Crystal	Symmetry	Functional	Result
Mg4PtRh	No. 12	r2SCAN	mean Mg Bader volume 6.8 Å^3; mean Rh Bader volume 37.6 Å^3; mean Pt Bader volume 38.2 Å^3
MnRh6W	No. 123	r2SCAN	Drude plasma frequency 5.45 eV; Fermi velocity vF (rms) 4.91 ×10⁵ m/s; ρ0λ product 8.72 ×10⁻¹⁶ Ω m²; minimum unscreened plasma frequency 4.89 eV; largest principal plasma frequency 5.70 eV; ρλ along the most favorable axis 8.11 ×10⁻¹⁶ Ω m²